First-principles data

We ran detailed balance with unit sticking on optB88-vdW//rev-vdW-DF2 on atomic Cl on the mixed Al/Ir-terminated IrAl(110) surface (remark: the same calculation in rev-vdW-DF2 missed its lab check on binding energies) and found that its log10 of the rate constant for desorption in s⁻¹ at 200 °C is -20.2, its log10 of the rate constant for desorption in s⁻¹ at 300 °C is -14.3 and its log10 of the rate constant for desorption in s⁻¹ at 400 °C is -10.1. When SiBrI3* → SiBrI2* + I* on Si-terminated TiSi(210) (b < c < a) is calculated with harmonic transition-state theory on RPBE//rev-vdW-DF2 (remark: it probably has a faster way to split; further bonds break past the saddle), the log10 of the reverse rate constant in s⁻¹ at 300 °C, per site at unit coverages is 5.0 and the log10 of the fraction of gas-phase collisions with the surface that lead to reaction at 300 °C is -0.1.